First-principles data

non-crystalline In–Ga–Zn oxide with [In]:[Ga]:[Zn] = 1:2:1, Ga atom (with a share of the trapped electrons; neighbours O at 2.02, 2.06 and 2.12 Å; nearest metal Ga at 2.85 Å; 3.99 Å from the defect) at interstitial H (charge -1; as a hydroxyl; nearest metals Zn at 2.4 Å, Ga at 2.5 Å, Zn at 2.6 Å, Ga at 2.7 Å and Zn at 2.7 Å) by HSE06 on r²SCAN geometries (remark: such values missed their lab check; a learned potential made the glass; it may ionize in a larger cell; metals trap two of the electrons, and in HSE06 such forms are almost never as stable as charge +1) → nuclear quadrupole coupling constant C_Q of ⁷¹Ga -21.6 MHz, η (EFG) 0.65
amorphous InGaZnO4 of low density (5.24 g/cm³), Ga atom (bonded to 4 O at 1.81 to 1.89 Å) (the lower in coupling of 2 such), defect-free, quenched sample 2 by HSE06 on r²SCAN geometries (remark: such values missed their lab check; a learned potential made the glass) → nuclear quadrupole coupling constant C_Q of ⁷¹Ga -9.3 MHz
amorphous In-Ga-Zn oxide (In:Ga:Zn = 1:3:2), Ga atom (with a share of the trapped electrons; neighbours O at 1.85, 1.85 and 1.86 Å; nearest metal In at 2.67 Å; 1.6 Å from the defect) at an O vacancy (charge 0; the missing O was bonded to 2 In, 1 Ga and 1 Zn; nearest metals In at 1.4 Å, Ga at 1.6 Å, In at 2.5 Å, Zn at 2.6 Å and Ga at 3.7 Å) by HSE06 on r²SCAN geometries (remark: such values missed their lab check; a learned potential made the glass) → nuclear quadrupole coupling constant C_Q of ⁷¹Ga 9.1 MHz, η (EFG) 0.42
amorphous indium-gallium oxide (3:1 In:Ga), Ga atom (bonded to 5 O at 1.85 to 2.08 Å), non-defective cell, melt-quench realization 3 by HSE06 on r²SCAN geometries (remark: such values missed their lab check; a learned potential made the glass) → nuclear quadrupole coupling constant C_Q of ⁷¹Ga -7.0 MHz
amorphous In-Ga oxide (In:Ga = 1:5), Ga atom (with a share of the trapped electrons; neighbours O at 1.84, 1.90 and 1.94 Å; nearest metal Ga at 2.55 Å; 4.61 Å from the defect) at an O vacancy holding one H (charge -1; as H on metal; the missing O was bonded to 3 Ga; nearest metals Ga at 2.1 Å, Ga at 2.2 Å, Ga at 2.3 Å, Ga at 3.1 Å and Ga at 3.7 Å) by LAK on r²SCAN geometries (remark: such values missed their lab check; a learned potential made the glass; metals trap two of the electrons, and in HSE06 such forms are almost never as stable as charge +1; includes a lasting rearrangement of the glass; the sign means little, as η is near 1) → nuclear quadrupole coupling constant C_Q of ⁷¹Ga -18.4 MHz, η (EFG) 0.95
amorphous In-Ga oxide (In:Ga = 1:2), Ga atom (bonded to 4 O; to 5 O without the defect; 2.64 Å from the defect) at interstitial H (charge +1; as a hydroxyl; nearest metals Ga at 2.5 Å, Ga at 2.6 Å, In at 2.7 Å, Ga at 2.7 Å and In at 2.9 Å) by HSE06 on r²SCAN geometries (remark: such values missed their lab check; a learned potential made the glass; includes a lasting rearrangement of the glass; the sign means little, as η is near 1) → nuclear quadrupole coupling constant C_Q of ⁷¹Ga 14.2 MHz
non-crystalline In–Ga–Zn oxide with [In]:[Ga]:[Zn] = 2:2:1, Ga atom (neighbours O at 1.88, 1.91, 1.97 and 2.00 Å; H at 1.75 Å; nearest metal Zn at 2.71 Å; 1.75 Å from the defect) at interstitial H (charge -1; as H on metal; nearest metals Ga at 1.8 Å, Zn at 1.9 Å, In at 2.0 Å, Ga at 3.3 Å and Zn at 3.7 Å) by HSE06 on r²SCAN geometries (remark: such values missed their lab check; a learned potential made the glass; usually not the lowest form at this charge) → nuclear quadrupole coupling constant C_Q of ⁷¹Ga 16.0 MHz, η (EFG) 0.62
non-crystalline In–Ga–Zn oxide with [In]:[Ga]:[Zn] = 3:1:2, Ga atom (bonded to 4 O; 3.37 Å from the defect) at interstitial H (charge +1; as a hydroxyl; nearest metals Zn at 2.4 Å, In at 2.7 Å, In at 2.7 Å, In at 2.7 Å and Ga at 3.4 Å) by HSE06 on r²SCAN geometries (remark: such values missed their lab check; a learned potential made the glass) → nuclear quadrupole coupling constant C_Q of ⁷¹Ga -13.4 MHz